Within optB88-vdW//rev-vdW-DF2, Mo(OH)Cl(ads) on β-Mo2N(001) (Mo/N-term.) (remark: the same calculation in rev-vdW-DF2 missed its lab check) is found to have an E_f (vs. Mo(s), HCl(g), H2O(g), H2(g)) of -2.33 eV.
Rh(cyclo[C(CH2)CHCHCHCH])(chd) adsorbed on Rh(211) (chd: 1,3-cyclohexadiene) was studied in RPBE//rev-vdW-DF2 (remark: the same calculation in rev-vdW-DF2 missed its lab check; a bond is so stretched that an adsorbate may be little more than its pieces), where its formation energy, ΔE_form, using solid Rh, CH4 gas and H2 gas as references equals 13.42 eV.